{"compound": "elementary step CHOH* → COH* + H* on the Si-terminated (011) surface of IrSi (axes b < a < c)", "method": "rev-vdW-DF2", "remark": "this method missed its lab check", "activation barrier from the adsorbed reactant [eV]": 1.17}
{"compound": "H transfer from adsorbed EtCpH to the Ni(111) surface to form adsorbed EtCp", "system": "EtCpH: 1-ethylcyclopentadiene", "method": "RPBE//rev-vdW-DF2", "activation barrier from the adsorbed reactant [eV]": 0.37, "energy of the transition state relative to the gas-phase reactant [eV]": 0.43}
{"compound": "reaction Ta(CH₃)* → Ta* + CH₃* on Al-terminated Al₃Ta(110)", "method": "RPBE//rev-vdW-DF2", "activation barrier from the adsorbed reactant [eV]": 0.96}
{"compound": "CCO* → C2* + O* on Ru(0001) with 13.8 × 10¹⁴ O atoms/cm² present beforehand", "system": "1.02 nm² cell", "method": "RPBE//rev-vdW-DF2", "activation barrier from the adsorbed reactant [eV]": 4.87, "reverse activation barrier from the separately adsorbed products [eV]": 0.68, "energy of the transition state less that on the clean surface, both relative to the gas [eV]": 4.56}
{"compound": "reaction SiCl* → Cl* + Si* on Mo/Si-terminated tetragonal MoSi2(110)", "method": "optB88-vdW//rev-vdW-DF2", "remark": "the same calculation in rev-vdW-DF2 missed its lab check; an earlier saddle may be higher", "activation barrier from the adsorbed reactant [eV]": 0.02}
{"compound": "bond scission of adsorbed SiCHCH₂ that gives CH₂CH* and Si* on copper (111)", "method": "rev-vdW-DF2", "remark": "this method missed its lab check; the saddle has no imaginary mode on a rigid slab", "activation barrier from the adsorbed reactant [eV]": 0.92}
{"compound": "AlH₂I(a) → AlHI(a) + H(a) on RhAl(110)-Al/Rh", "method": "rev-vdW-DF2", "remark": "this method missed its lab check; a bond is so stretched that an adsorbate may be little more than its pieces", "activation barrier from the adsorbed reactant [eV]": 0.01}
{"compound": "dissociation of adsorbed SiIOC(CH₃)(CHC(CH₃)(O)) into adsorbed SiOC(CH₃)(CHC(CH₃)(O)) and an adsorbed I atom on the Si-terminated (111) surface of CoSi₂", "method": "optB88-vdW//rev-vdW-DF2", "remark": "the same calculation in rev-vdW-DF2 missed its lab check", "activation barrier from the adsorbed reactant [eV]": 0.55}
{"compound": "the reaction Al(N(CH3)2)2(CH3)* → Al(N(CH3)2)(CH3)* + N(CH3)2* on Al-terminated γ-TiAl(110)", "method": "r2SCAN+rVV10//rev-vdW-DF2", "remark": "the same calculation in rev-vdW-DF2 missed its lab check; the slab's lower magnetic state isn't used", "activation barrier from the adsorbed reactant [eV]": 0.84, "energy of the transition state relative to the gas-phase reactant [eV]": -2.03}
{"compound": "bond scission of adsorbed C₂H₆ that gives C₂H₅* and H* on molybdenum (110)", "method": "r2SCAN+rVV10//rev-vdW-DF2", "remark": "the same calculation in rev-vdW-DF2 missed its lab check", "activation barrier from the adsorbed reactant [eV]": 0.63, "energy of the transition state relative to the gas-phase reactant [eV]": 0.31}
{"compound": "the reaction CH2CHC* → CHCHC* + H* on Ru/Si-terminated CsCl-type RuSi(110)", "method": "optB88-vdW//rev-vdW-DF2", "remark": "the same calculation in rev-vdW-DF2 missed its lab check", "activation barrier from the adsorbed reactant [eV]": 1.47}
{"compound": "the reaction Ni(CH3N(CH3)CH2CHN(CH3)CH3)* → Ni* + CH3N(CH3)CH2CHN(CH3)CH3* on Si-terminated NiSi2(111)", "method": "r2SCAN+rVV10//rev-vdW-DF2", "remark": "the same calculation in rev-vdW-DF2 missed its lab check; an earlier saddle may be higher", "activation barrier from the adsorbed reactant [eV]": 0.92}
{"compound": "bond scission of adsorbed CH₃NHCH₂ that gives CH₃NHCH* and H* on iridium (111)", "method": "rev-vdW-DF2", "remark": "this method missed its lab check", "activation barrier from the adsorbed reactant [eV]": 0.46}
{"compound": "dissociation of adsorbed SiH₃SiH₂ to adsorbed SiH₃ and SiH₂ on Sc/Si-terminated ScSi(010) (c < a < b setting)", "method": "r2SCAN+rVV10//rev-vdW-DF2", "remark": "the same calculation in rev-vdW-DF2 missed its lab check", "activation barrier from the adsorbed reactant [eV]": 0.70}
{"compound": "cyclo[CCH(O)CH₂CH₂CCHCH₂CH]* + * → cyclo[CCH(O)CH₂CH₂CCHCHCH]* + H* over Rh(211)", "method": "r2SCAN+rVV10//rev-vdW-DF2", "remark": "the same calculation in rev-vdW-DF2 missed its lab check; the slab's lower magnetic state isn't used", "activation barrier from the adsorbed reactant [eV]": 0.45}
{"compound": "the reaction CH3CH2C* → CH3CHC* + H* on Si-terminated ZrSi2(021) (axes c < a < b)", "method": "optB88-vdW//rev-vdW-DF2", "remark": "the same calculation in rev-vdW-DF2 missed its lab check", "activation barrier from the adsorbed reactant [eV]": 0.82}
{"compound": "reaction Ni(cyclo[C(CHCH3)CHCHCHCH])* → Ni* + cyclo[C(CHCH3)CHCHCHCH]* on Al/Ni-terminated NiAl(110) precovered with 2.1 I per nm²", "system": "0.94 nm² cell", "method": "rev-vdW-DF2", "remark": "this method missed its lab check on clean surfaces' barriers; only an estimate, as no saddle converged", "activation barrier from the adsorbed reactant [eV]": 1.63, "reverse activation barrier from the separately adsorbed products [eV]": 0.97, "energy of the transition state less that on the clean surface, both relative to the gas [eV]": 0.19}
{"compound": "reaction ring-C6* → chain-C6* on Ni/Si-terminated NiSi(111)", "system": "chain-C6: a chain of bare carbon atoms, ring-C6: a ring of bare carbon atoms", "method": "optB88-vdW//rev-vdW-DF2", "remark": "the same calculation in rev-vdW-DF2 missed its lab check; the surface itself rearranges", "activation barrier from the adsorbed reactant [eV]": 2.13}
{"compound": "cyclo[C(CH₃)(SiCl₂)CHCHCHCH]* decomposition to adsorbed methylcyclopentadienyl and SiCl₂* over Si-terminated PtSi(011) (indexed with b < a < c)", "method": "rev-vdW-DF2", "remark": "this method missed its lab check; a much lower path may exist", "activation barrier from the adsorbed reactant [eV]": 1.48}
{"compound": "the reaction AlF3* → AlF2* + F* on Al/Ir-terminated IrAl(110)", "method": "optB88-vdW//rev-vdW-DF2", "remark": "the same calculation in rev-vdW-DF2 missed its lab check", "activation barrier from the adsorbed reactant [eV]": 0.78, "energy of the transition state relative to the gas-phase reactant [eV]": -1.52}
{"compound": "reaction HMe-amd* → Me-amd* + H* on Al/Sc-terminated Al3Sc(111)", "system": "HMe-amd: N,N'-dimethylacetamidine, Me-amd: N,N'-dimethylacetamidinate", "method": "rev-vdW-DF2", "remark": "this method missed its lab check", "activation barrier from the adsorbed reactant [eV]": 0.75, "energy of the transition state relative to the gas-phase reactant [eV]": -0.99}
{"compound": "dissociation of adsorbed AlH₂(N(CH₃)₂) into adsorbed AlH(N(CH₃)₂) and an adsorbed H atom on the Al-terminated (100) surface of RuAl", "method": "rev-vdW-DF2", "remark": "this method missed its lab check", "activation barrier from the adsorbed reactant [eV]": 0.88, "energy of the transition state relative to the gas-phase reactant [eV]": -1.83}
{"compound": "elementary step WO₂Cl₂* + * → WOCl₂* + O* on tetragonal WSi₂(112) with Si termination", "method": "optB88-vdW//rev-vdW-DF2", "remark": "the same calculation in rev-vdW-DF2 missed its lab check; an earlier saddle may be higher; it probably has a faster way to split", "activation barrier from the adsorbed reactant [eV]": 1.03, "energy of the transition state relative to the gas-phase reactant [eV]": -1.95}
{"compound": "dissociation of adsorbed CH₃CH₂CH₂ into CH₃CH₂CH* and H* on Si-terminated C54 TiSi₂(111)", "method": "RPBE//rev-vdW-DF2", "activation barrier from the adsorbed reactant [eV]": 0.95}
{"compound": "MoO(OH)(ads) → MoO(ads) + OH(ads) on Mo₅Si₃(110) with Si termination", "method": "rev-vdW-DF2", "remark": "this method missed its lab check; only an estimate, as no saddle converged", "activation barrier from the adsorbed reactant [eV]": 0.46}
{"compound": "dissociation of adsorbed AlH(CH₃)Br into Al(CH₃)Br* and H* on Al-terminated Al₃Ti(110)", "method": "r2SCAN+rVV10//rev-vdW-DF2", "remark": "the same calculation in rev-vdW-DF2 missed its lab check", "activation barrier from the adsorbed reactant [eV]": 0.19, "energy of the transition state relative to the gas-phase reactant [eV]": -1.83}
{"compound": "the reaction CH3* → CH2* + H* on Si-terminated MnP-type RhSi(011) (axes b < a < c)", "method": "RPBE//rev-vdW-DF2", "activation barrier from the adsorbed reactant [eV]": 1.49}
{"compound": "HCN(a) → CN(a) + H(a) on Ti₅Si₃(0001)-Si/Ti", "method": "optB88-vdW//rev-vdW-DF2", "remark": "the same calculation in rev-vdW-DF2 missed its lab check; its magnetic state may differ from rev-vdW-DF2's; the program warned about an electronic state", "activation barrier from the adsorbed reactant [eV]": 1.84, "energy of the transition state relative to the gas-phase reactant [eV]": -2.22}
{"compound": "reaction W((CH3)3CN)2(N(CH3)2)2* → W(CH3C(CH2)(CH3)N)((CH3)3CN)(N(CH3)2)2* + H* on W(110)", "method": "optB88-vdW//rev-vdW-DF2", "remark": "the same calculation in rev-vdW-DF2 missed its lab check", "activation barrier from the adsorbed reactant [eV]": 0.64, "energy of the transition state relative to the gas-phase reactant [eV]": -3.97}
{"compound": "elementary step CH₃C(CH₂)NH₂* + * → CH₂C(CH₂)NH₂* + H* on θ-CuAl₂(001) with Al termination", "method": "RPBE//rev-vdW-DF2", "activation barrier from the adsorbed reactant [eV]": 1.43, "energy of the transition state relative to the gas-phase reactant [eV]": 0.51}
{"compound": "dissociation of adsorbed SiN(CH₃)₂ into adsorbed N(CH₃)₂ and an adsorbed Si atom on Si-terminated NbSi₂(101̄2)", "method": "RPBE//rev-vdW-DF2", "remark": "a lower path, on which other bonds change too, may exist", "activation barrier from the adsorbed reactant [eV]": 1.15}
{"compound": "dissociation of adsorbed CH₂C into CHC* and H* on Si-terminated Mo₃Si(110)", "method": "RPBE//rev-vdW-DF2", "activation barrier from the adsorbed reactant [eV]": 1.20}